Simulation summary

Nb substituting for Zr (site 2 of 3) in LaZr3Si4 in Pm (under -0.75% of biaxial strain in the (001) plane (on the ordered crystal's own axes), 16.7% Nb) was studied in PBE, where its N(E) within ~0.4 eV of EF equals 0.438 states/eV per atom.

Within PBEsol, AgF3Rb in No. 140 is found to have a N(E) within ~0.4 eV of EF of 0.267 states/eV per atom.

Within PBEsol, cubic Laves phase Rh2Y is found to have a N(E) within ~0.4 eV of EF of 0.696 states/eV per atom.

Within LDA, TaMoSe3Te in P3m1 (remark: doubtful) is found to have a N(E) within ~0.4 eV of EF of 0.465 states/eV per atom.

A neutral C vacancy (site 2 of 3) in Hf4WC5 in R-3m (30-atom cell) was studied in r²SCAN, where its N(E) within ~0.4 eV of EF equals 0.236 states/eV per atom.

CdLiPtSn in No. 216 was studied in rSCAN, where its N(E) within ~0.4 eV of EF equals 0.248 states/eV per atom.

Within PBEsol, Au replacing Co in Al2CoIr in No. 123 (Au doping level: 25%) is found to have a N(E) within ~0.4 eV of EF of 0.374 states/eV per atom, a degree of spin polarisation around EF of 6.65 %, a net magnetic moment of the simulation cell (spin only) of 1.664 μ_B and a maximum atom-resolved spin moment of 0.561 μ_B.

Within r²SCAN, O replacing N in MoN2Ta in No. 194 (O doping level: 25%) is found to have a N(E) within ~0.4 eV of EF of 0.258 states/eV per atom.